{"compound": "delafossite YCuO2", "space_group": "R-3m, No. 166", "system": "Li atom occupying a Cu lattice site, 1 in 13", "method": "vdW-DF3-opt1", "remark": "doubtful: it includes the strain energy of another functional's geometry", "substitution energy [eV]": -2.09}
{"compound": "MnIr4", "space_group": "I4/m, No. 87", "method": "PBEsol", "remark": "not the ground state; without LO-TO splitting", "highest optical phonon frequency at Γ [cm^-1]": 231}